Computed values

When tetragonal rutile vanadium(IV) oxide is calculated with r2SCAN (remark: doubtful), the DOS near E_F (about ±0.2 eV) is 0.866 states/eV per atom.
When MoZrN2 in P4/mmm is calculated with revPBE, the DOS near E_F (about ±0.2 eV) is 0.667 states/eV per atom and the average v_F is 4.977 10⁵ m/s.
When AlCoLa2O6 in P4/mmm is calculated with PBE, the DOS near E_F (about ±0.2 eV) is 0.350 states/eV per atom and the spin polarization near the Fermi level is -73.37 %.
When a two-dimensional (2D) nanosheet of IrO2 (iridium(IV) oxide) is calculated with r2SCAN+SOC, the DOS near E_F (about ±0.2 eV) is 0.922 states/eV per atom.
We ran PBEsol on NbPbSr2O6 in P4/mmm and found that its DOS near E_F (about ±0.2 eV) is 0.085 states/eV per atom.
When Nb2O3Se in P3m1 (+3% (0001) biaxial strain, out-of-plane dimension fixed) is calculated with LDA, the DOS near E_F (about ±0.2 eV) is 0.986 states/eV per atom.
We ran PBEsol on Co3SeSn2S in R3m and found that its DOS near E_F (about ±0.2 eV) is 0.513 states/eV per atom, its spin polarization near the Fermi level is 37.34 % and its largest local spin magnetic moment μ_spin is 0.314 μB.
We ran PBE on RuCuAl4 in P4/mmm (+6.75% shear strain between [100] and [001]) and found that its DOS near E_F (about ±0.2 eV) is 0.340 states/eV per atom.
When HfTi2Ta2N5 in R3m is calculated with RPBE (remark: doubtful), the DOS near E_F (about ±0.2 eV) is 0.369 states/eV per atom.
We ran PBE on SnGe in F-43m (remark: doubtful) and found that its DOS near E_F (about ±0.2 eV) is 0.038 states/eV per atom.
When W2Nb in I4/mmm is calculated with r2SCAN, the DOS near E_F (about ±0.2 eV) is 0.399 states/eV per atom.
We ran PW91 on HfSi in Cmmm (on the lattice of TiSi) and found that its DOS near E_F (about ±0.2 eV) is 0.326 states/eV per atom.
When L21 MnCo2Si is calculated with r2SCAN, the DOS near E_F (about ±0.2 eV) is 0.277 states/eV per atom, the average v_F is 5.728 10⁵ m/s, the spin polarization near the Fermi level is 99.17 %, the G_Hill is 129.8 GPa, the E_VRH is 329.2 GPa and the C11 is 355.4 GPa.
We ran PBE on PtNbS4 in P2/m (at 0.5 GPa) and found that its DOS near E_F (about ±0.2 eV) is 0.619 states/eV per atom.
We ran PBE on Nb2Ti2CN3 in Cmmm (-1.5% uniaxial strain along [001]) and found that its DOS near E_F (about ±0.2 eV) is 0.400 states/eV per atom, its strain energy per atom is 2.939 meV/atom and its uniaxial stress (+ tensile, − compressive) is -5.889 GPa.
We ran LAK on 1T-platinum ditelluride and found that its DOS near E_F (about ±0.2 eV) is 0.373 states/eV per atom.